TiFe (Cmmm, No. 65), with the lattice vectors of MnFe by DFT (PBEsol) => mean distance to the nearest neighbour 2.440 Å, mean distance from the Ti site to its 12 nearest neighbours 2.451 Å
ordered Mg0.25Zn0.75S (P-4m2, No. 115), with the lattice vectors of MgCd3S4 by DFT (r2SCAN) => mean distance to the nearest neighbour 2.510 Å, mean distance from the Zn site to its 4 nearest neighbours 2.498 Å
WMo2Pt (Ama2, No. 40), with the lattice vectors of TiMo2Pt by DFT (r2SCAN) => mean distance to the nearest neighbour 2.566 Å, mean distance from the W site to its 14 nearest neighbours 2.901 Å
CuBS2 (I-42d), +2.25% biaxial strain in the (100) plane, other dimensions held by DFT (r2SCAN) => mean distance to the nearest neighbour 2.055 Å, shortest distance from Cu to its first shell of neighbours 2.296 Å, longest distance from Cu to its first shell of neighbours 2.297 Å
CuIn3As2S2 (P-4m2), on the lattice of CuIn3P2S2 by DFT (r2SCAN) => mean distance to the nearest neighbour 2.452 Å, mean distance from the As site to its 4 nearest neighbours 2.570 Å
ordered AlAs0.5Sb0.5 (I-42d, No. 122), (001) biaxial strain, ε∥ = +2.4%, ε⊥ = 0 by DFT (r2SCAN) => mean distance to the nearest neighbour 2.564 Å, shortest distance from Sb to its first shell of neighbours 2.702 Å, longest distance from Sb to its first shell of neighbours 2.702 Å
Hf3SnO8 (I-42m), +3.6% biaxial strain in the (001) plane, other dimensions held by DFT (r2SCAN) => mean distance to the nearest neighbour 2.067 Å, shortest distance from Hf to its first shell of neighbours 2.100 Å
Ti2Sn (I4/mmm, No. 139), +2.4% shear, axes [001] and [100] by DFT (r2SCAN) => mean distance to the nearest neighbour 2.844 Å, shortest distance from Sn to its first shell of neighbours 2.879 Å, longest distance from Sn to its first shell of neighbours 2.994 Å
ordered Ga0.5Al0.5P0.375As0.625 (Cm, No. 8), with the lattice vectors of In4Al4P3As5 by DFT (r2SCAN) => mean distance to the nearest neighbour 2.499 Å, mean distance from the Ga site to its 4 nearest neighbours 2.525 Å
Ga3AlN3As (P3m1, No. 156), +3.6% shear, axes [1-100] and [11-20] by DFT (r2SCAN) => mean distance to the nearest neighbour 2.005 Å, shortest distance from N to its first shell of neighbours 1.946 Å, longest distance from N to its first shell of neighbours 2.025 Å
TlFeB2O6 (R-3), on the lattice of InFeB2O6 by hybrid DFT (HSE06) => mean distance to the nearest neighbour 1.513 Å, mean distance from the Tl site to its 6 nearest neighbours 2.226 Å
δ-Pd2Al3, (11-20) biaxial strain, ε∥ = +2%, ε⊥ = 0 by DFT (r2SCAN) => mean distance to the nearest neighbour 2.580 Å, shortest distance from Pd to its first shell of neighbours 2.580 Å, longest distance from Pd to its first shell of neighbours 2.986 Å
ordered InAs0.4Sb0.6 (R3m, No. 160), (11-20) biaxial strain, ε∥ = +1.5%, ε⊥ = 0 by DFT (r2SCAN) => mean distance to the nearest neighbour 2.756 Å, shortest distance from In to its first shell of neighbours 2.674 Å, longest distance from In to its first shell of neighbours 2.879 Å
Rb2HgO2 (I4/mmm, No. 139), (110) biaxial strain, ε∥ = -3%, ε⊥ = 0 by DFT (PBEsol) => mean distance to the nearest neighbour 2.237 Å, shortest distance from Rb to its first shell of neighbours 2.644 Å, longest distance from Rb to its first shell of neighbours 2.929 Å
TaSe2H (R3m), on the lattice of TaS2H by r2SCAN+D3(BJ) => mean distance to the nearest neighbour 2.257 Å, mean distance from the Se site to its 6 nearest neighbours 2.600 Å
Hf2SnSe4Te2 (P3m1, No. 156), with the lattice vectors of Hf2TiSe4Te2 by r2SCAN+D3(BJ) => mean distance to the nearest neighbour 2.711 Å, mean distance from the Sn site to its 6 nearest neighbours 2.783 Å